{"compound": "Pt₃Bi₂Sb", "space_group": "No. 63", "system": "(110) face", "method": "PBEsol", "γ_surf [J/m^2]": 0.79}
{"compound": "ZrTa3N6", "space_group": "P21/m", "system": "(10-2) surface", "method": "r2SCAN", "γ_surf [J/m^2]": 1.49}
{"compound": "Zr₃Ta₈C₇", "space_group": "No. 12", "system": "(113) face", "method": "r2SCAN", "γ_surf [J/m^2]": 2.20}
{"compound": "Cu4SiP11", "space_group": "P-4", "system": "(111) surface", "method": "r2SCAN", "γ_surf [J/m^2]": 0.81}
{"compound": "LiMg₆InTe₈", "space_group": "No. 44", "system": "(031) face", "method": "r2SCAN+rVV10", "remark": "may be polar", "γ_surf [J/m^2]": 0.53}
{"compound": "Ac₂GaAlO₆", "space_group": "No. 123", "system": "(201) face", "method": "r2SCAN", "γ_surf [J/m^2]": 1.55}
{"compound": "HfPt₅Be", "space_group": "No. 123", "system": "(113) face", "method": "r2SCAN", "γ_surf [J/m^2]": 2.07}
{"compound": "TiBeSi", "space_group": "No. 62", "system": "(010) face", "method": "r2SCAN", "γ_surf [J/m^2]": 2.26}
{"compound": "Ca₁₅Mg₆Sb₄As₂S₁₂", "space_group": "No. 143", "system": "(101̄0) face", "method": "r2SCAN+rVV10", "remark": "perhaps lowered by a distortion", "γ_surf [J/m^2]": 0.79}
{"compound": "Zn₂₃PdO₂₄", "space_group": "No. 12", "system": "(101) face", "method": "r2SCAN", "γ_surf [J/m^2]": 0.83}
{"compound": "Cs2AuH2", "space_group": "P21/m", "system": "(100) surface", "method": "r2SCAN+rVV10", "γ_surf [J/m^2]": 0.24}
{"compound": "Cs₂NbI₄F₂", "space_group": "No. 139", "system": "(312) face", "method": "r2SCAN+rVV10", "γ_surf [J/m^2]": 0.19}
{"compound": "RhBi4", "space_group": "Ia-3d", "system": "(100) surface", "method": "r2SCAN+rVV10", "γ_surf [J/m^2]": 0.71}
{"compound": "Ta₆NiRh", "space_group": "No. 200", "system": "(210) face, treated as non-magnetic", "method": "r2SCAN", "γ_surf [J/m^2]": 2.98}
{"compound": "Sr3GaSb3", "space_group": "P21/c", "system": "(100) surface", "method": "r2SCAN+rVV10", "γ_surf [J/m^2]": 0.63}
{"compound": "KNbTeO₆", "space_group": "No. 76", "system": "(111) face", "method": "r2SCAN", "remark": "may be polar", "γ_surf [J/m^2]": 1.07}
{"compound": "Ag₂CrO₄", "space_group": "No. 70", "system": "(111) face, treated as non-magnetic", "method": "r2SCAN", "γ_surf [J/m^2]": 0.39}
{"compound": "Os₂SbP₇", "space_group": "No. 1", "system": "(100) face", "method": "r2SCAN+rVV10", "γ_surf [J/m^2]": 0.97}
{"compound": "B₂Se₃", "space_group": "No. 9", "system": "(101) face", "method": "r2SCAN", "γ_surf [J/m^2]": 0.27}
{"compound": "Ba₂MoO₃F₄", "space_group": "No. 9", "system": "(100) face", "method": "r2SCAN", "γ_surf [J/m^2]": 0.53}
{"compound": "SrCoAl4", "space_group": "Cmcm", "system": "(001) surface, no spin", "method": "r2SCAN", "remark": "perhaps lowered by a distortion", "γ_surf [J/m^2]": 0.91}
{"compound": "Ti8GeSi7", "space_group": "P-1", "system": "(1-11) surface", "method": "r2SCAN", "γ_surf [J/m^2]": 1.51}
{"compound": "Sc₂MoAl₃", "space_group": "No. 166", "system": "(213̄1) face", "method": "r2SCAN", "γ_surf [J/m^2]": 1.76}
{"compound": "RbOCN", "space_group": "No. 46", "system": "(110) face", "method": "r2SCAN", "γ_surf [J/m^2]": 0.25}
{"compound": "ErNiAl4Ge2", "space_group": "R-3m", "system": "(10-17) surface, no spin", "method": "LDA", "γ_surf [J/m^2]": 1.33}
{"compound": "Pt₃Ga₂Si₄", "space_group": "No. 164", "system": "(0001) face", "method": "r2SCAN", "γ_surf [J/m^2]": 1.01}
{"compound": "In₁₈GeSb₆S₃₅", "space_group": "No. 6", "system": "(101) face", "method": "r2SCAN", "γ_surf [J/m^2]": 0.15}
{"compound": "GeSiO₄", "space_group": "No. 20", "system": "(101) face", "method": "PBEsol", "γ_surf [J/m^2]": 1.18}
{"compound": "corundum-type Mg₄Nb₂O₉", "system": "(101̄1) face", "method": "r2SCAN", "γ_surf [J/m^2]": 1.34}
{"compound": "AcAl₂", "space_group": "No. 227", "system": "(111) face", "method": "r2SCAN", "γ_surf [J/m^2]": 0.99}
{"compound": "La₂Zr₄Al₃C₃", "space_group": "No. 12", "system": "(100) face", "method": "r2SCAN", "γ_surf [J/m^2]": 1.60}
{"compound": "Cd2Be3Se4S", "space_group": "P21", "system": "(100) surface", "method": "r2SCAN+rVV10", "γ_surf [J/m^2]": 0.52}